Simulation summary

formula, case, theory, remark, result
H-terminated Ge(110) (one H per surface Ge atom), "etch step (*Ge)(*GeH)2Ge(OCH3) + HF(g) → (*Ge)(*GeH)GeF(OCH3) + *GeH2 (HF breaking the Ge-Ge chain bond), cell area 1.36 nm²", transition-state theory on HSE06-D3(BJ)//r2SCAN+rVV10 with a ωB97M-V cluster correction, r2SCAN+rVV10 missed its lab check on barriers, "log10 of the rate of crossing the barrier in s⁻¹ (from the gas at 1 Torr, per free site, 25 °C) -28.6; log10 of the rate of crossing the barrier in s⁻¹ (from the gas at 1 Torr, per free site, 250 °C) -15.1; log10 of the rate of crossing the barrier in s⁻¹ (from the gas at 1 Torr, per free site, 600 °C) -7.7; log10 of the rate constant of crossing the barrier in s⁻¹ (from the adsorbed state, 25 °C) -25.3; log10 of the rate constant of crossing the barrier in s⁻¹ (from the adsorbed state, 250 °C) -9.0; log10 of the rate constant of crossing the barrier in s⁻¹ (from the adsorbed state, 600 °C) -0.3"
amorphous InGaZnO4 (a-InGaZnO4), "O atom (bonded to 1 In, 1 Ga and 1 Zn; 2.66 Å from the defect) at an O vacancy (charge +2; the missing O was bonded to 1 In and 2 Zn; nearest metals Zn at 2.0 Å, In at 2.2 Å, Zn at 2.4 Å, Ga at 2.7 Å and Ga at 2.7 Å)", r2SCAN meta-GGA, such values missed their lab check; a learned potential made the glass, quadrupole coupling C_Q of ¹⁷O 5.79 MHz; field-gradient asymmetry η 0.34